Calculated properties

| Compound | System | Functional | Remark | Result |
|---|---|---|---|---|
| restructured model of amorphous Si3N4 containing NH2 and NH | one impact of a neutral 50 eV Ar atom, 55° off-normal incidence, trajectory 1.34 Å from H 2.4 Å beneath the top and 1.36 Å from N 3.0 Å beneath the top, 0 K substrate, depths referenced to the uppermost host atom, positive downward, negative above it | r2SCAN molecular dynamics | one trajectory, not a mean; a learned potential made the glass | depth of the projectile at t = 151 fs -1.18 Å |
| Si(100)-2×1 fully covered by Br-Si-Si-Br dimers | one impact of a neutral 50 eV Ar atom, perpendicular incidence, path 0.93 Å from Br lying 2.1 Å above the top and 0.70 Å from Si lying at the top itself, slab temperature 0 K, depths referenced to the highest host atom, positive downward | r2SCAN molecular dynamics | one trajectory, not a mean | depth of the projectile at t = 24.2 fs -2.70 Å; depth of the projectile at t = 30.1 fs -2.35 Å; depth of the projectile at t = 47.4 fs -1.43 Å; depth of the projectile at t = 105.5 fs -0.59 Å; depth of the projectile at t = 183.4 fs -2.04 Å; depth of the projectile at t = 255.1 fs -3.85 Å |